Si₁₀O₁₉ [P1] | r2SCAN | minimum energy separation to the next conduction band for states near the CBM: 0.57 eV | smallest energy separation to the next band among states near the valence band maximum: 1.31 eV | absolute CBM offset between spin channels: 0.00 eV | energy separation between the VBM and the opposite-spin valence band edge: 0.00 eV | heavier-carrier mean m*: 0.88 m_0 | heavier-to-lighter carrier mean effective mass ratio: 1.03
Si₁₂O₂₃ [P2₁] | r2SCAN | minimum energy separation to the next conduction band for states near the CBM: 0.08 eV | smallest energy separation to the next band among states near the valence band maximum: 1.07 eV | absolute CBM offset between spin channels: 0.00 eV | energy separation between the VBM and the opposite-spin valence band edge: 0.00 eV | heavier-carrier mean m*: 0.88 m_0 | heavier-to-lighter carrier mean effective mass ratio: 1.20
ThZrN₂I₂ [Pmmn] | r²SCAN+rVV10 | minimum energy separation to the next conduction band for states near the CBM: 1.67 eV | smallest energy separation to the next band among states near the valence band maximum: 0.64 eV | absolute CBM offset between spin channels: 0.00 eV | energy separation between the VBM and the opposite-spin valence band edge: 0.00 eV | avg. intralayer electron eff. mass: 0.29 m_0
Ga₃AsS₃ [Pc] | r2SCAN | minimum energy separation to the next conduction band for states near the CBM: 0.51 eV | smallest energy separation to the next band among states near the valence band maximum: 0.14 eV | heavier-carrier mean m*: 1.28 m_0